Computed values

Compound  Space group  Case  Method  Remark  Result
Ge2 Ni3 Si2 Zr1  Pm  -  r²SCAN  -  shortest distance from Ni to its first shell of neighbours 2.221 Å
As4 Ni2 Pd2 Ti1 Zr2  Pm  -  r²SCAN  -  shortest distance from Ni to its first shell of neighbours 2.363 Å; longest distance from Ni to its first shell of neighbours 2.856 Å
NpNi2Ge2  P4/mmm  +1.5% uniaxial strain along [001], other dimensions held  GGA-PBEsol  doubtful  shortest distance from Ni to its first shell of neighbours 2.338 Å; longest distance from Ni to its first shell of neighbours 2.349 Å
Al5 Ni2 Ru3  P2/m  -  r²SCAN  -  shortest distance from Ni to its first shell of neighbours 2.511 Å; longest distance from Ni to its first shell of neighbours 3.022 Å
Co1 Fe1 Ni10 Pd4  C2/m  -  GGA-PBEsol  -  shortest distance from Ni to its first shell of neighbours 2.423 Å; longest distance from Ni to its first shell of neighbours 2.619 Å